Calculated properties

At the MEAM (force field) level, the (100) surface of Ni3Pd (space group Pmmn) (8.4 Å film) shows a surface energy of 1.49 J/m².
At the PET-OMAD-S (machine-learned potential) level, the ordered RuGe$_{0.5}$Si$_{0.5}$(100) surface (space group Pmn2$_{1}$, no. 31) (film 8.9 angstroms in thickness) shows a surface energy of 2.11 J/m².